First-principles data

According to ωB97M-V//ωB97X-D3(BJ), the gas-phase ion-pair formation e⁻ + SiH(NMe2)3 → Si(NMe2)3⁺ + H⁻ + e⁻ (remark: not checked against measurements) has a thermochemical reaction threshold ΔE(0 K) of 8.07 eV. At the r2SCAN+rVV10 level, a surface N atom (bonded to 2 Si, and to Ga of the adsorbate; 1.4 Å below the adsorbate-free surface's top heavy atom) beside the adsorbed product of the step N-GaMe2* + NH3 → N-GaMe(NH2)* + CH4 (earlier: GaMe3 binds at N-H and loses Me as CH4) on β-Si3N4(0001) (6.0 NH2/nm², 6.0 NH/nm²) (coverage 0.67 per nm²) (remark: the product may have lower forms) shows a min. N-Si bond distance of 1.71 angstrom, a length of the longest nitrogen–silicon bond of 1.72 angstrom and a distance from surface N to the bonded Ga atom of the adsorbate of 1.94 angstrom. According to LAK on r2SCAN geometries, an In atom (bonded to 6 O at 2.13 to 2.27 Å) (the higher in coupling of 2 such) in amorphous In-Ga-Zn-O (In:Ga:Zn = 5:1:6) (defect-free, quenched sample 1) (remark: such values missed their lab check, which had only other elements; a learned potential made the glass) has a ¹¹⁵In C_Q of 70 MHz. According to HSE06 on r2SCAN geometries (VASP), Si replacing P at the coherent twin interface with (111) twin plane in indium phosphide (F-43m) (a rotation twin, charge -1, relative to its site in the bulk on the polar fault's lower-energy side) (remark: not checked against measurements; uncertain by about 0.005 eV from the potential step across the fault) has a site energy at 1.3 Å from the fault center toward the cation face (hexagonal stacking) of 0.022 eV and a site energy at 2.1 Å from the fault center toward the anion face (cubic stacking) of 0.005 eV. At the r2SCAN+rVV10 on rev-vdW-DF2 geometries level, an ordered monolayer of the thiol C12H26S (R-SH → RS* + ½ H2, R = dodecyl) on W(110) (clean surface) (4.04 molecules per nm², 2 per cell) (remark: this kind of calculation missed its lab check; such changes were mostly too negative) shows a work-function modification Δϕ due to the coating of -2.19 eV. According to HISS, a Si vacancy near the interface of SiO2 on the polar faces of 4H-SiC (model 4) (3.8 Å into the 4H-SiC from interface 2, the C face, (000-1), of 4H-SiC against SiO2, at a site bonded to 4 C) (remark: one site in one model; a metastable level in HSE06; the defect moves or rebonds away from this site; the same calculation in HSE06 missed its lab check) has a thermodynamic charge-state transition energy (+1/-1) measured from the valence band top of 4H-SiC of 2.13 eV. At the r²SCAN level, Tc incorporated on the Ga sublattice in β-gallium oxide (C2/m, #12) (Ga site with O coordination number 6 and average bond distance 2.00 Å, supercell moment 1 μB for charge +3, 2 μB for charge +2, metastable atomic arrangement for charge +3) (remark: one charge would lose its carrier to a band; from an extrapolated curve; such values missed their lab check) shows a Franck–Condon relaxation energy in charge state +3 after a vertical transition from charge state +2 of 0.67 eV and a dimensionless Huang–Rhys coupling constant S for the defect relaxing in charge state +3 from its charge +2 geometry of 16. At the HSE06//r2SCAN+rVV10 level, the reaction H(surface) + HCl(g) → Cl(surface) + H2(g) on Si(111) with one H on every top Si atom after H→Cl exchange of 5.2 per nm² (1.15 nm² cell) (remark: r2SCAN+rVV10 missed its lab check on metals) shows a mean differential reaction energy over the range from zero to this coverage of -0.61 eV and a mean energy of reaction for raising the coverage from 2.6 per nm² to this value of -0.56 eV.